Relaxed structures from a DFT study of C on Si's site near the interface of nitrided SiO2 on the polar faces of 4H-SiC

They can include metastable forms and reference structures, such as a clean host or a free molecule. Learned potentials proposed many of the starting structures, and made any amorphous part.

A periodic cell (C84H3N13O62Si121, charge -2), relaxed in r2SCAN:
283
Lattice="11.0972 0 0 -0.4268 11.089 0 -0.4669 -0.38 26.8402" pbc="T T T"
C 10.126 2.823 0.677
C 3.309 7.228 0.729
C 0.22 7.866 0.717
C 7.993 0.539 0.803
C 2.105 1.992 0.763
C 6.361 6.459 0.794
C 1.221 4.988 0.87
N 5.419 9.485 0.937
N 10.577 10.886 0.919
N 5.022 1.288 0.975
N 7.133 3.534 1.002
N 4.219 4.21 1.009
N 9.27 5.76 1.029
N 8.396 8.705 0.952
N 2.471 10.169 0.971
Si 9.678 1.024 1.275
Si 6.755 1.77 1.316
Si 5.05 7.793 1.33
Si 10.061 9.221 1.317
Si 7.131 9.964 1.34
Si 1.599 0.254 1.368
Si 3.811 2.507 1.417
Si 0.764 3.242 1.382
Si 8.806 4.039 1.381
Si 5.883 4.692 1.443
Si 2.962 5.44 1.43
Si 8.072 7.012 1.44
Si 2.009 8.48 1.358
Si 4.168 10.686 1.394
Si -0.146 6.178 1.486
C 9.725 1.072 3.244
C 5.007 7.704 3.249
C 10.145 9.177 3.245
C 1.602 0.319 3.275
C 6.716 1.804 3.278
C 3.74 2.533 3.309
C 0.754 3.267 3.28
C 8.864 4.012 3.288
C 5.877 4.766 3.325
C 2.896 5.502 3.31
C -0.103 6.224 3.345
C 7.999 6.985 3.321
C 2.007 8.437 3.263
C 7.137 9.923 3.283
C 4.158 10.668 3.293
Si 6.302 0.083 3.902
Si 3.308 0.809 3.915
Si 0.313 1.543 3.894
Si 8.427 2.279 3.884
Si 5.458 3.026 3.924
Si 2.462 3.766 3.913
Si 10.563 4.491 3.922
Si 7.586 5.252 3.924
Si 4.601 5.995 3.921
Si 1.606 6.726 3.923
Si 9.707 7.479 3.926
Si 6.715 8.223 3.913
Si 3.728 8.946 3.892
Si 0.737 9.685 3.893
Si 8.851 10.433 3.866
C 6.289 0.09 5.819
C 3.306 0.827 5.819
C 0.323 1.563 5.805
C 8.429 2.303 5.804
C 5.445 3.051 5.825
C 2.456 3.788 5.813
C 10.565 4.518 5.818
C 7.576 5.269 5.822
C 4.592 6.011 5.821
C 1.602 6.744 5.823
C 9.704 7.489 5.823
C 6.707 8.22 5.824
C 3.725 8.955 5.809
C 0.743 9.691 5.803
C 8.854 10.432 5.789
Si 1.598 0.329 6.417
Si 9.707 1.067 6.404
Si 6.723 1.816 6.429
Si 3.741 2.558 6.425
Si 0.75 3.289 6.421
Si 8.849 4.032 6.416
Si 5.868 4.777 6.436
Si 2.888 5.516 6.429
Si -0.114 6.255 6.423
Si 7.994 6.995 6.438
Si 5.006 7.733 6.443
Si 2.021 8.469 6.44
Si 10.132 9.214 6.428
Si 7.143 9.95 6.423
Si 4.157 10.685 6.432
C 1.597 0.334 8.309
C 9.703 1.074 8.298
C 6.718 1.832 8.332
C 3.742 2.574 8.316
C 0.749 3.308 8.315
C 8.842 4.058 8.301
C 5.861 4.794 8.337
C 2.888 5.531 8.32
C -0.12 6.276 8.311
C 7.995 7.011 8.341
C 5.001 7.745 8.344
C 2.016 8.48 8.35
C 10.132 9.227 8.334
C 7.139 9.962 8.33
C 4.149 10.696 8.34
Si 7.998 0.601 8.949
Si 2.045 2.052 8.909
Si 10.106 2.81 8.883
Si 7.144 3.565 8.95
Si 1.174 5.067 8.912
Si 5.008 1.339 8.956
Si 4.155 4.3 8.966
Si 9.281 5.777 8.951
Si 6.285 6.52 8.966
Si 3.296 7.25 8.98
Si 0.303 7.992 8.973
Si 8.424 8.743 8.96
Si 5.431 9.468 8.966
Si 2.441 10.206 8.977
Si -0.531 10.954 8.952
C 10.097 2.824 10.738
C 2.052 2.055 10.779
C 7.147 3.586 10.85
C 1.172 5.095 10.781
C -0.099 -0.113 10.863
C 7.996 0.621 10.853
C 4.998 1.353 10.859
C 4.154 4.318 10.883
C 9.282 5.792 10.861
C 6.284 6.536 10.868
C 3.285 7.258 10.896
C 0.288 8.002 10.891
C 8.423 8.767 10.863
C 5.421 9.473 10.873
C 2.431 10.214 10.899
Si 0.74 3.323 11.179
Si 9.719 1.132 11.448
Si 1.597 0.382 11.528
Si 6.705 1.863 11.457
Si 3.712 2.591 11.486
Si 8.874 4.058 11.452
Si 5.875 4.813 11.496
Si 2.849 5.531 11.519
Si -0.113 6.267 11.522
Si 8 7.039 11.466
Si 4.992 7.746 11.517
Si 1.99 8.484 11.524
Si 10.128 9.268 11.502
Si 7.125 9.99 11.477
Si 4.147 10.715 11.491
C 0.74 3.331 12.906
C 9.734 1.173 13.342
C 6.686 1.891 13.326
C 8.006 7.065 13.337
C 3.696 2.617 13.4
C 8.908 4.061 13.37
C 5.911 4.842 13.409
C 4.97 7.735 13.44
C 1.966 8.488 13.416
C 10.121 9.314 13.415
C 7.111 10.015 13.369
C 4.14 10.714 13.389
C 1.597 0.42 13.528
C 2.825 5.509 13.465
C -0.125 6.258 13.491
Si 0.361 1.841 13.926
Si 8.415 2.369 13.913
Si 2.217 3.74 13.924
Si -0.372 4.387 13.931
Si 6.255 0.173 13.978
Si 3.341 0.897 14.036
Si 5.432 3.146 14.016
Si 7.668 5.337 13.952
Si 9.68 7.596 14.01
Si 6.701 8.271 13.999
Si 3.68 8.988 13.975
Si 8.812 10.557 13.953
Si 4.559 5.981 14.062
Si 1.568 6.741 14.142
Si 0.719 9.752 14.119
C 0.729 3.305 15.229
O 8.415 2.226 15.546
H 6.706 8.267 15.48
O 7.953 5.461 15.57
O 3.471 8.954 15.599
O 8.571 10.754 15.585
N 6.309 0.457 15.723
O 3.652 0.999 15.658
O 4.571 5.748 15.701
N 9.497 7.817 15.724
N 5.395 3.159 15.779
N 1.617 6.822 15.927
N 0.724 9.463 15.876
Si 7.951 0.793 16.172
Si 5.059 1.522 16.328
H 0.711 3.282 16.319
Si 2.123 8.467 16.371
Si 8.95 6.363 16.478
Si 4.966 4.559 16.75
O 10.321 5.5 16.79
Si 10.447 8.843 16.779
Si 0.585 6.306 17.254
O 8.039 0.942 17.729
O 3.747 3.98 17.694
O 8.115 6.833 17.746
O 5.989 5.273 17.818
O 0.03 7.751 17.78
O 4.835 1.626 17.931
O 2.61 8.46 17.895
O 9.728 9.739 17.927
Si 6.752 6.515 18.553
Si 3.848 2.695 18.703
O 1.131 5.719 18.682
O 5.849 7.854 18.674
O 0.14 0.728 18.959
O 2.421 1.999 18.99
O 5.86 10.53 19.064
Si 7.515 0.494 19.176
Si 9.853 10.548 19.343
Si 2.459 8.929 19.433
O 1.941 10.452 19.372
Si 1.614 0.772 19.66
Si 5.524 9.069 19.72
O 8.786 -0.229 19.829
O 7.257 1.89 19.913
O 7.328 6.189 20.015
O 4.468 3.176 20.096
O 10.109 6.421 20.128
Si 0.658 6.455 20.103
O 3.945 8.935 20.088
O 1.442 7.895 20.172
O 8.762 4.118 20.418
Si 8.736 5.717 20.679
O -0.605 9.951 20.729
Si 7.878 2.898 21.038
O 6.483 8.962 21.003
O 1.378 0.878 21.258
O 1.129 5.663 21.438
Si 5.06 2.742 21.537
O 5.09 1.115 21.634
O 6.502 3.466 21.699
Si 0.389 -0.229 22
O 8.89 2.128 21.987
O 8.581 6.085 22.232
Si 6.762 9.473 22.53
O 4.09 3.216 22.723
O 7.903 10.569 22.735
O 0.876 9.864 22.918
O 10.474 0.519 22.957
O 5.317 9.996 23.047
Si 5.024 0.355 23.093
Si 1.299 5.704 23.054
Si 8.858 1.015 23.209
O 7.216 8.155 23.312
O 3.472 0.114 23.397
O 7.119 1.398 23.473
Si 7.714 6.649 23.464
O 2.325 6.877 23.482
O 1.914 4.305 23.551
O 6.414 5.709 23.688
O -0.094 5.972 23.803
Si 3.304 3.655 24.052
Si 1.902 10.321 24.082
C 6.05 1.426 24.25
O 9.146 1.721 24.703
O 4.596 7.351 24.693
O 4.213 4.743 24.816
O 8.652 6.633 24.764
Si 2.995 7.532 24.795
O 2.558 9.07 24.849
Si 5.323 5.902 24.853
O 2.948 2.452 25.07
Si 10.055 5.947 25.118
O 1.602 0.164 25.181
O 5.93 2.043 25.282
O 0.395 2.54 25.307
O 9.743 4.366 25.407
Si 9.918 2.746 25.649
Si 1.676 1.683 25.733
O 2.538 6.735 26.142
O 6.159 5.905 26.229
O -0.304 7.01 26.157
H 0.781 4.639 26.618

A periodic cell (C84H3N13O62Si121, charge +1, net moment 1 μB), relaxed in r2SCAN:
283
Lattice="11.0972 0 0 -0.4268 11.089 0 -0.4669 -0.38 26.8402" pbc="T T T"
C 1.995 2.004 0.725
C 10.053 2.849 0.725
C 3.267 7.242 0.717
C 0.187 7.887 0.721
C 6.311 6.451 0.791
C 7.939 0.552 0.933
N 4.973 1.31 0.942
C 1.181 4.996 0.872
N 8.347 8.702 0.942
N 5.379 9.483 0.921
N 10.524 10.897 0.917
N 7.061 3.528 0.979
N 4.164 4.221 0.986
N 9.224 5.752 1.019
N 2.428 10.185 0.956
Si 9.704 1.046 1.332
Si 5 7.783 1.335
Si 10.018 9.221 1.331
Si 1.552 0.259 1.378
Si 6.64 1.829 1.401
Si 3.73 2.528 1.386
Si 0.713 3.266 1.411
Si 8.738 4.06 1.43
Si 2.915 5.455 1.433
Si 8.024 7 1.441
Si 1.971 8.492 1.367
Si 7.067 9.885 1.377
Si 4.118 10.689 1.395
Si 5.814 4.706 1.454
Si -0.188 6.187 1.49
C 9.673 1.076 3.249
C 4.971 7.708 3.242
C 10.105 9.18 3.241
C 1.559 0.322 3.268
C 6.675 1.801 3.294
C 3.687 2.534 3.279
C 0.708 3.274 3.285
C 8.81 4.019 3.303
C 5.832 4.766 3.321
C 2.857 5.509 3.303
C -0.143 6.229 3.338
C 7.959 6.986 3.313
C 1.973 8.442 3.258
C 7.1 9.936 3.279
C 4.12 10.674 3.28
Si 6.252 0.078 3.922
Si 3.266 0.813 3.916
Si 0.282 1.549 3.908
Si 8.386 2.291 3.913
Si 5.398 3.035 3.933
Si 2.423 3.774 3.917
Si 10.521 4.502 3.935
Si 7.537 5.26 3.942
Si 4.559 6 3.93
Si 1.569 6.731 3.928
Si 9.669 7.479 3.933
Si 6.677 8.216 3.92
Si 3.69 8.948 3.897
Si 0.702 9.685 3.899
Si 8.82 10.426 3.885
C 6.259 0.088 5.818
C 3.275 0.826 5.81
C 0.289 1.561 5.8
C 8.397 2.301 5.808
C 5.412 3.047 5.818
C 2.427 3.786 5.806
C 10.532 4.519 5.817
C 7.543 5.269 5.824
C 4.563 6.011 5.817
C 1.572 6.743 5.818
C 9.674 7.488 5.818
C 6.679 8.222 5.816
C 3.697 8.956 5.803
C 0.714 9.69 5.797
C 8.824 10.432 5.788
Si 1.569 0.325 6.421
Si 9.678 1.064 6.417
Si 6.691 1.814 6.44
Si 3.708 2.555 6.431
Si 0.721 3.289 6.426
Si 8.82 4.034 6.427
Si 5.837 4.776 6.444
Si 2.859 5.515 6.432
Si -0.142 6.255 6.428
Si 7.967 6.995 6.445
Si 4.977 7.733 6.446
Si 1.994 8.467 6.443
Si 10.106 9.211 6.435
Si 7.115 9.948 6.433
Si 4.125 10.683 6.439
C 1.578 0.329 8.304
C 9.684 1.069 8.298
C 6.698 1.827 8.33
C 3.722 2.568 8.312
C 0.729 3.301 8.31
C 8.821 4.052 8.301
C 5.84 4.786 8.334
C 2.868 5.525 8.314
C -0.141 6.27 8.308
C 7.976 7.006 8.336
C 4.982 7.741 8.337
C 1.998 8.475 8.343
C 10.113 9.223 8.329
C 7.12 9.957 8.327
C 4.13 10.692 8.337
Si 2.027 2.045 8.91
Si 10.088 2.805 8.888
Si 1.156 5.06 8.91
Si 7.98 0.595 8.953
Si 4.989 1.334 8.96
Si 7.125 3.558 8.954
Si 4.136 4.293 8.966
Si 9.262 5.769 8.952
Si 6.266 6.514 8.963
Si 3.279 7.244 8.977
Si 0.287 7.985 8.969
Si 8.407 8.736 8.959
Si 5.413 9.462 8.966
Si 2.423 10.201 8.978
Si -0.548 10.949 8.954
C 10.088 2.815 10.74
C 2.044 2.045 10.776
C 1.163 5.082 10.775
C -0.105 -0.121 10.862
C 7.99 0.61 10.852
C 4.992 1.345 10.861
C 7.138 3.574 10.851
C 4.145 4.306 10.877
C 9.269 5.777 10.857
C 6.275 6.526 10.859
C 3.277 7.248 10.888
C 0.282 7.99 10.88
C 8.417 8.756 10.856
C 5.414 9.465 10.868
C 2.425 10.206 10.896
Si 0.733 3.312 11.179
Si 9.713 1.123 11.449
Si 1.594 0.374 11.528
Si 6.703 1.851 11.46
Si 3.705 2.581 11.485
Si 8.865 4.043 11.459
Si 5.867 4.804 11.488
Si 2.843 5.519 11.509
Si -0.124 6.253 11.507
Si 7.991 7.027 11.457
Si 4.986 7.735 11.506
Si 1.983 8.473 11.513
Si 10.126 9.255 11.487
Si 7.121 9.978 11.469
Si 4.143 10.707 11.488
C 0.741 3.316 12.906
C 9.737 1.156 13.348
C 6.695 1.872 13.338
C 8.005 7.049 13.328
C 3.699 2.605 13.402
C 8.905 4.04 13.389
C 5.912 4.83 13.398
C 4.973 7.722 13.428
C 1.968 8.474 13.407
C 10.133 9.294 13.397
C 7.124 9.996 13.362
C 4.151 10.703 13.39
C 1.608 0.409 13.537
C 2.828 5.495 13.455
C -0.131 6.239 13.469
Si 0.367 1.829 13.93
Si 8.423 2.346 13.941
Si 2.219 3.728 13.92
Si -0.371 4.372 13.927
Si 7.665 5.325 13.947
Si 8.832 10.529 13.927
Si 6.277 0.147 13.97
Si 3.357 0.886 14.045
Si 5.439 3.133 13.993
Si 4.562 5.97 14.047
Si 9.683 7.577 13.979
Si 6.703 8.253 13.989
Si 3.688 8.975 13.953
Si 1.561 6.719 14.101
Si 0.726 9.742 14.103
C 0.735 3.298 15.23
H 6.707 8.251 15.472
O 8.445 2.162 15.592
O 7.934 5.463 15.575
O 3.479 8.945 15.579
O 8.633 10.684 15.576
N 6.367 0.405 15.737
O 3.712 0.991 15.671
O 4.599 5.737 15.695
N 9.503 7.8 15.699
N 5.445 3.142 15.759
N 1.592 6.791 15.883
N 0.731 9.447 15.877
Si 8.012 0.705 16.169
Si 5.138 1.503 16.297
H 0.72 3.279 16.32
Si 2.132 8.413 16.308
Si 8.955 6.355 16.458
Si 5.062 4.555 16.712
Si 10.447 8.814 16.737
O 10.313 5.48 16.782
Si 0.579 6.292 17.213
O 8.188 0.696 17.761
O 3.925 4.004 17.764
O 6.113 5.249 17.764
O 8.179 6.87 17.758
O 0.018 7.739 17.77
O 2.663 8.264 17.82
O 5.026 1.597 17.927
O 9.693 9.717 17.933
Si 6.835 6.464 18.539
O 2.528 1.997 18.637
Si 3.997 2.657 18.648
O 1.131 5.708 18.65
O 5.91 7.788 18.736
O 0.25 0.779 18.785
O 1.975 10.399 19.028
Si 7.609 0.524 19.213
Si 10.068 10.575 19.22
Si 1.793 0.775 19.322
Si 2.477 8.874 19.28
O 6.158 10.406 19.406
O 7.289 1.968 19.814
Si 5.524 8.933 19.808
O 9.1 0.111 20.049
O 7.396 6.021 19.984
Si 0.676 6.465 20.046
O 3.927 9.009 19.988
O 10.123 6.385 20.142
O 1.463 7.913 20.114
O 4.421 2.888 20.178
O -0.298 9.921 20.531
O 8.859 4.036 20.697
Si 8.784 5.678 20.739
O 1.732 0.898 20.948
Si 7.781 2.901 21.069
O 6.16 8.565 21.237
O 1.156 5.722 21.403
Si 0.874 -0.251 21.711
Si 5.019 2.682 21.652
O 6.435 3.491 21.724
Si 9.172 0.383 21.827
O 5.4 1.12 21.953
O 8.503 1.811 22.048
O 8.569 6.143 22.257
O 7.908 10.22 22.253
O 10.661 0.427 22.391
Si 6.694 9.215 22.607
O 3.965 3.108 22.773
O 1.41 10.112 22.765
Si 1.27 5.819 23.011
Si 5.428 0.458 23.437
O 5.552 10.052 23.354
O 1.825 4.399 23.513
O 2.302 6.974 23.461
O 7.257 8.079 23.537
Si 7.712 6.542 23.551
O 6.404 5.603 23.699
O -0.127 6.122 23.747
O 3.915 0.362 23.955
Si 3.152 3.676 24.05
Si 2.216 10.466 24.157
O 6.394 1.461 24.37
O 4.608 7.283 24.619
C 7.693 1.336 24.738
O 8.265 0.281 24.847
O 4.166 4.673 24.802
Si 5.288 5.827 24.844
Si 3.026 7.553 24.781
O 2.733 9.125 24.844
O 8.622 6.468 24.857
O 8.263 2.524 24.957
O 1.612 0.139 25.113
O 2.601 2.564 25.079
Si 10.123 6.007 25.125
O -0.063 2.075 25.175
O 10.009 4.412 25.45
Si 1.42 1.635 25.7
Si 9.728 2.847 25.747
O 2.54 6.767 26.118
O -0.293 7.096 26.145
O 6.096 5.849 26.23
H 0.76 4.64 26.622

A periodic cell (C84H3N13O62Si121), relaxed in r2SCAN:
283
Lattice="11.0972 0 0 -0.4268 11.089 0 -0.4669 -0.38 26.8402" pbc="T T T"
C 10.105 2.81 0.639
C 2.085 1.995 0.728
C 3.299 7.224 0.716
C 0.216 7.862 0.698
C 7.968 0.552 0.756
C 1.208 4.983 0.839
C 6.352 6.457 0.762
N 5.018 1.3 0.926
N 8.384 8.707 0.915
N 5.407 9.484 0.901
N 2.459 10.171 0.937
N 10.562 10.885 0.884
N 7.11 3.52 0.956
N 4.21 4.212 0.97
N 9.264 5.755 0.986
Si 9.664 1.014 1.267
Si 5.041 7.792 1.315
Si 2 8.479 1.346
Si 10.05 9.216 1.297
Si 7.117 9.962 1.318
Si 1.584 0.248 1.355
Si 6.744 1.761 1.361
Si 3.799 2.514 1.403
Si 0.749 3.244 1.366
Si 8.792 4.043 1.366
Si 5.867 4.697 1.43
Si 2.949 5.44 1.417
Si 8.064 7.013 1.415
Si 4.156 10.683 1.375
Si -0.155 6.177 1.472
C 1.593 0.32 3.248
C 9.713 1.071 3.215
C 5.002 7.705 3.223
C 2.001 8.437 3.24
C 10.139 9.176 3.217
C 6.706 1.804 3.272
C 3.73 2.533 3.281
C 0.742 3.265 3.25
C 8.853 4.01 3.257
C 5.87 4.766 3.298
C 2.888 5.5 3.285
C -0.11 6.222 3.32
C 7.992 6.984 3.289
C 7.13 9.928 3.25
C 4.152 10.673 3.264
Si 8.844 10.429 3.85
Si 6.293 0.078 3.894
Si 3.299 0.809 3.898
Si 0.304 1.542 3.877
Si 8.422 2.28 3.876
Si 5.445 3.03 3.915
Si 2.453 3.767 3.896
Si 10.553 4.492 3.905
Si 7.578 5.255 3.906
Si 4.593 5.997 3.905
Si 1.599 6.727 3.907
Si 9.7 7.479 3.908
Si 6.711 8.224 3.892
Si 3.722 8.948 3.875
Si 0.73 9.684 3.876
C 6.285 0.091 5.799
C 3.302 0.828 5.795
C 0.318 1.564 5.779
C 8.426 2.304 5.783
C 5.44 3.053 5.804
C 2.451 3.788 5.788
C 10.559 4.519 5.793
C 7.573 5.27 5.797
C 4.589 6.013 5.797
C 1.599 6.745 5.8
C 9.7 7.49 5.798
C 6.705 8.222 5.797
C 3.723 8.957 5.785
C 0.739 9.693 5.779
C 8.85 10.434 5.765
Si 1.594 0.33 6.4
Si 9.704 1.068 6.39
Si 6.719 1.817 6.415
Si 3.736 2.56 6.41
Si 0.745 3.29 6.405
Si 8.846 4.035 6.402
Si 5.865 4.78 6.422
Si 2.885 5.517 6.412
Si -0.117 6.257 6.405
Si 7.992 6.998 6.421
Si 5.004 7.735 6.425
Si 2.019 8.471 6.423
Si 10.129 9.215 6.412
Si 7.141 9.951 6.409
Si 4.153 10.687 6.418
C 1.597 0.337 8.287
C 9.703 1.077 8.278
C 6.719 1.835 8.312
C 3.742 2.577 8.296
C 0.749 3.31 8.293
C 8.842 4.061 8.281
C 5.862 4.796 8.316
C 2.889 5.533 8.298
C -0.12 6.279 8.289
C 7.995 7.014 8.319
C 5.002 7.748 8.322
C 2.017 8.483 8.328
C 10.132 9.23 8.312
C 7.14 9.965 8.31
C 4.15 10.699 8.32
Si 7.999 0.604 8.934
Si 5.008 1.342 8.94
Si 2.046 2.055 8.892
Si 10.107 2.813 8.867
Si 7.144 3.568 8.934
Si 4.157 4.303 8.949
Si 1.175 5.07 8.893
Si 9.282 5.78 8.933
Si 6.286 6.523 8.949
Si 8.425 8.746 8.943
Si 5.432 9.471 8.95
Si -0.53 10.957 8.934
Si 3.298 7.253 8.961
Si 0.304 7.995 8.954
Si 2.442 10.21 8.96
C 10.101 2.829 10.72
C -0.094 -0.108 10.845
C 8 0.625 10.837
C 5.003 1.357 10.842
C 2.057 2.059 10.76
C 7.151 3.59 10.834
C 1.177 5.098 10.761
C 9.286 5.796 10.841
C 8.428 8.771 10.845
C 4.159 4.321 10.866
C 6.289 6.539 10.851
C 3.29 7.262 10.876
C 0.294 8.007 10.871
C 5.426 9.477 10.856
C 2.437 10.219 10.88
Si 0.745 3.327 11.161
Si 9.724 1.137 11.43
Si 6.71 1.867 11.442
Si 8.879 4.062 11.434
Si 8.005 7.043 11.448
Si 1.603 0.387 11.509
Si 3.718 2.595 11.47
Si 5.879 4.817 11.481
Si 2.855 5.535 11.499
Si -0.107 6.27 11.499
Si 4.998 7.749 11.498
Si 1.996 8.489 11.503
Si 10.134 9.272 11.482
Si 7.131 9.994 11.46
Si 4.154 10.72 11.473
C 0.749 3.336 12.889
C 9.742 1.178 13.327
C 6.694 1.896 13.318
C 8.015 7.069 13.321
C 3.705 2.623 13.389
C 8.916 4.067 13.355
C 5.919 4.847 13.4
C 2.835 5.514 13.449
C 4.98 7.738 13.424
C 1.978 8.494 13.399
C 10.132 9.319 13.399
C 7.122 10.019 13.355
C 4.152 10.721 13.374
C 1.607 0.426 13.512
C -0.115 6.262 13.471
Si 0.369 1.847 13.909
Si 8.425 2.376 13.897
Si 2.225 3.745 13.906
Si -0.363 4.391 13.91
Si 7.677 5.342 13.937
Si 8.824 10.562 13.934
Si 6.269 0.176 13.962
Si 3.351 0.902 14.021
Si 5.44 3.152 14.001
Si 4.566 5.985 14.048
Si 9.692 7.598 13.981
Si 6.711 8.274 13.982
Si 3.694 8.994 13.951
Si 1.579 6.747 14.113
Si 0.732 9.76 14.095
C 0.737 3.312 15.212
O 8.427 2.236 15.536
H 6.718 8.267 15.465
O 3.667 1.002 15.649
O 7.962 5.467 15.562
O 3.493 8.965 15.579
O 8.59 10.759 15.573
N 6.332 0.458 15.719
O 4.575 5.748 15.697
N 9.52 7.813 15.703
N 5.402 3.165 15.778
N 1.635 6.831 15.906
N 0.744 9.473 15.863
Si 7.974 0.801 16.153
Si 5.078 1.52 16.306
H 0.716 3.291 16.302
Si 2.147 8.473 16.341
Si 8.973 6.363 16.455
Si 4.996 4.571 16.742
Si -0.628 8.837 16.741
O 10.342 5.504 16.788
Si 0.606 6.318 17.222
O 8.089 0.954 17.722
O 8.165 6.841 17.745
O 3.829 3.994 17.767
O 6.014 5.314 17.809
O 0.06 7.767 17.769
O 4.869 1.602 17.923
O 2.664 8.458 17.868
O 9.714 9.727 17.891
Si 6.801 6.532 18.537
Si 3.907 2.669 18.701
O 1.162 5.736 18.658
O 5.941 7.899 18.719
O 0.185 0.707 18.926
O 2.456 2.022 18.995
O 5.921 10.584 19.119
Si 7.588 0.536 19.171
O 2.014 10.462 19.349
Si 9.886 10.531 19.281
Si 2.522 8.929 19.393
Si 1.662 0.766 19.602
Si 5.581 9.112 19.732
O 8.861 -0.171 19.864
O 7.333 1.933 19.937
O 7.36 6.168 20.007
Si 0.692 6.488 20.056
O 10.14 6.47 20.098
O 4.001 8.974 20.092
O 4.535 3.011 20.154
O 1.507 7.913 20.159
O 8.839 4.151 20.507
O -0.554 9.873 20.649
Si 8.785 5.774 20.671
Si 7.93 2.941 21.057
O 6.511 9.06 21.068
O 1.416 0.831 21.22
O 1.127 5.694 21.407
Si 5.14 2.707 21.595
O 5.397 1.083 21.838
O 6.563 3.447 21.801
Si 0.073 10.736 21.887
O 8.857 2.152 22.093
O 8.628 6.188 22.215
Si 6.778 9.527 22.589
O 4.147 3.055 22.8
O 7.976 -0.168 22.918
O 10.524 0.314 22.881
O 0.966 9.791 22.858
Si 1.287 5.722 23.014
Si 4.992 0.156 23.061
Si 9.102 0.988 23.168
O 5.273 9.844 23.168
O 7.482 8.326 23.342
O 3.47 0.137 23.393
O 1.931 4.302 23.444
Si 7.782 6.742 23.456
O 2.303 6.89 23.477
O 6.409 5.897 23.609
O -0.096 5.929 23.796
Si 3.283 3.676 24.021
Si 1.892 10.293 24.083
O 5.712 0.975 24.546
O 9.012 1.714 24.629
O 4.248 4.772 24.696
O 4.579 7.401 24.671
C 6.175 2.048 24.764
Si 5.329 5.972 24.806
O 8.655 6.607 24.782
Si 2.976 7.528 24.796
O 6.589 3.088 24.949
O 2.579 9.083 24.853
O 1.59 0.176 25.117
O 2.92 2.494 25.07
Si 10.062 5.92 25.122
O 0.317 2.428 25.191
O 9.715 4.324 25.349
Si 9.88 2.722 25.633
Si 1.642 1.685 25.718
O 2.543 6.71 26.122
O -0.289 6.992 26.134
O 6.139 5.897 26.184
H 0.777 4.641 26.586
